Calculated properties

A substitutional S impurity at the O site (SO) in m-HfO2 (on the O site with 3 Hf neighbours at a mean 2.08 Å, net spin 0 μB at charge 0 and 1 μB at charge -1) was studied in DD-r2SCAN (remark: such values missed their lab check), where its vertical photoionization energy (electron release from charge -1) equals 1.46 eV.